Simulation summary

| crystal | space group | case | functional | remark | result | experiment |
|---|---|---|---|---|---|---|
| B3N2As | P3m1 | - | HSE06 hybrid DFT | - | calculated E_g 0.00 eV | - |
| NbReSeTe3 | P3m1 | - | rVV10 | - | E_form -0.18 eV atom⁻¹ | - |
| IrCu2Al3 | P-3m1 | - | PET-MAD-S 1.6 (machine-learned potential) | - | softest optical mode frequency at q = 0 (negative if unstable) 97.22 cm-1 | - |
| ScTiIr2 | Cmmm | - | GGA-PBEsol | without LO-TO splitting | top zone-centre optical mode 307 cm-1 | - |
| Ti2Pt2NiCuAl2 | P-4m2 | -2% uniaxial strain along [001] | HSE06 hybrid DFT | - | atomic volume 14.1 Å³/atom | - |
| MoO3 (molybdenum trioxide) | P6_3 | - | GGA-PBEsol | - | static dielectric constant κ 18.7 | MoO3 (phase not stated): static permittivity 12 (77 K, at 10 kHz) |
| Nb4GePN2 | P-6m2 | - | HSE06 hybrid DFT | - | calculated E_g 0.00 eV | - |
| InNbO4 | Cmmm | - | HSE06 hybrid DFT | - | E_form -2.27 eV atom⁻¹ | - |
| CdAs2 (cadmium diarsenide) | I4_122 | -4.5% equibiaxial strain in (110) | DFT-LDA | - | softest optical mode frequency at q = 0 (negative if unstable) 40.15 cm-1 | - |
| CsRb2AsF6 | R3 | - | HSE06 hybrid DFT | - | density 3.812 g cm⁻³; mean nearest-neighbor separation 2.271 angstrom; lattice parameter along the a axis 6.775 angstrom; avg. NN distance at the As site (6 neighbors) 2.073 angstrom | - |
| MgLaNi2As2 | P-3m1 | - | SevenNet-0 (machine-learned potential) | - | incompressibility 101 GPa | - |
| WSi | P4/nmm | - | HSE06 hybrid DFT | - | atomic volume 13.9 Å³/atom | - |
| WMoVCrC2 | P4mm | - | r2SCAN meta-GGA | without LO-TO splitting | top zone-centre optical mode 642 cm-1 | - |
| Pb3Hg2SeTe4 | R-3m | - | GGA-PBEsol | - | softest optical mode frequency at q = 0 (negative if unstable) -26.10 cm-1 | - |
| LiCd2GaS4 | I-42m | -3% equibiaxial strain in (001) | HSE06 hybrid DFT | - | softest optical mode frequency at q = 0 (negative if unstable) 69.39 cm-1 | - |
| CoZnSi | P2_1/m | - | GGA-PBEsol | - | atomic volume 13.3 Å³/atom | - |
| Al5N3As2 | R3m | - | rev-vdW-DF2 | doubtful: it includes the strain energy of another functional's geometry | E_form -0.78 eV atom⁻¹ | - |
| ordered ScTa0.5Nb0.5Ge | P-4m2 | - | LAK | - | D(E) averaged from about 0.2 eV below to about 0.2 eV above E_F 0.888 states/eV per atom | - |
| BaZn2Al3 | P6/mmm | - | r2SCAN meta-GGA | - | E_form -0.23 eV atom⁻¹ | - |
| Ta2ZrCN2 | Pm | - | HSE06 hybrid DFT | - | atomic volume 12.2 Å³/atom | - |
| Rb3AlH6 | Fm-3m | - | r2SCAN meta-GGA | - | E_form -0.29 eV atom⁻¹ | - |
| Ba2CrNbO6 | Fm-3m | - | GGA-PBEsol | not the ground state | net magnetization 0.30 Bohr magnetons per atom | - |
| RbInPH | P6_3mc | - | r2SCAN meta-GGA | without LO-TO splitting | top zone-centre optical mode 1525 cm-1 | - |
| Ba2AuSb | Fm-3m | +4.5% biaxial strain in the (001) plane, other dimensions held | r2SCAN meta-GGA | - | strain energy E_s 34.23 meV per atom; average in-plane normal stress (+ tensile, − compressive) 3.285 GPa | - |
| AgCu2VSe4 | P-42m | - | r2SCAN meta-GGA | - | atomic volume 24.0 Å³/atom | - |
| In3Al3PSb5 | P3m1 | - | M08-HX | - | calculated direct band gap 2.419 eV | - |
| V9Ti2Re | Cmmm | - | r2SCAN meta-GGA | - | longitudinal sound velocity v_l (polycrystalline) 5.663 km/s; aggregate shear-wave velocity V_S 2.209 km/s; Θ_D (elastic) 310.1 K | - |
| Cd2Zn4S2TeSe3 | C2 | - | r2SCAN meta-GGA | - | density 5.172 g cm⁻³; mean nearest-neighbor separation 2.463 angstrom; lattice parameter along the a axis 5.791 angstrom; cell length b 17.53 angstrom; lattice constant c 5.789 angstrom; ∠(a, c) of the conventional cell 90.41 deg | - |
| KCO3 (potassium peroxydicarbonate) | R-3c | - | GGA-PBEsol | - | softest optical mode frequency at q = 0 (negative if unstable) 55.48 cm-1; reflectivity R(λ = 589 nm) 24.36 %; index of refraction n for 589 nm light 0.404; extinction coefficient at 589 nm 0.407; index of refraction n for 193 nm light 1.660; extinction coefficient at 193 nm 0.011 | KCO3 (P21/c): refractive index 1.388 (single crystal, least principal value, immersion) |
| CaCd2Zn2Te5 | R3m | - | GW (G₀W₀@r2SCAN) | - | calculated E_g 1.78 eV | - |
| NaCl-type hafnium carbide | - | +2% equibiaxial strain in (111) | HSE06 hybrid DFT | - | D(E) averaged from about 0.2 eV below to about 0.2 eV above E_F 0.102 states/eV per atom; strain energy E_s 16.95 meV per atom; average in-plane normal stress (+ tensile, − compressive) 10.66 GPa | - |
| KBi2NbO6 | C2/m | - | GGA-PBEsol | doubtful | m_e* 1.43 m_0 | - |